{"compound": "Rh2O3(II)-type Fe2O3", "space_group": "Pbcn", "system": "(100) surface, 13.8 Å film", "method": "DFT-r2SCAN", "net magnetic moment [μB per atom]": 1.95}
{"compound": "HfVSe4", "space_group": "P21/m", "system": "nanosheet, 2-layer", "method": "rVV10", "net magnetic moment [μB per atom]": 0.19}
{"compound": "Zr3VN4", "space_group": "Pm-3m", "method": "DFT-HSE06", "remark": "not the ground state", "net magnetic moment [μB per atom]": 0.37}
{"compound": "CrAlSe3", "space_group": "P21/m", "method": "DFT (LDA)", "net magnetic moment [μB per atom]": 0.60}
{"compound": "HfTa2Nb2", "system": "(0001) slab, ~10 Å thick, indexed on the ordered crystal's axes, outermost Ta replaced by Ti", "method": "DFT-r2SCAN", "net magnetic moment [μB per atom]": 0.57}
{"compound": "Y2CoMnO6", "space_group": "P21/c", "method": "r2SCAN+rVV10", "net magnetic moment [μB per atom]": 0.60}
{"compound": "(110) HfRuFeGa surface", "space_group": "F-43m", "system": "4.3 Å thick film", "method": "DFT-r2SCAN", "net magnetic moment [μB per atom]": 0.62}
{"compound": "(010) TiNiSi-type MnNiGe surface", "system": "7.3 Å thick film", "method": "DFT (LDA)", "net magnetic moment [μB per atom]": 1.29}
{"compound": "ErGa", "space_group": "Cmcm", "method": "DFT-PBEsol", "net magnetic moment [μB per atom]": 1.33}
{"compound": "Fe7Ni3", "system": "(100) slab, film thickness ~13 Å, {110}-oriented with respect to the parent cubic axes", "method": "DFT-r2SCAN", "net magnetic moment [μB per atom]": 2.24}
{"compound": "Zr3Mn3Ge2Si", "system": "(10-10) slab, ~11 Å thick, indexed on the ordered crystal's axes, outermost Ge replaced by Ga", "method": "DFT-PBEsol", "net magnetic moment [μB per atom]": 0.73}
{"compound": "barium cobaltite (BaCoO3)", "space_group": "Cmcm", "system": "(100) slab, 11.4 Å thick film", "method": "DFT-PBEsol", "net magnetic moment [μB per atom]": 0.30}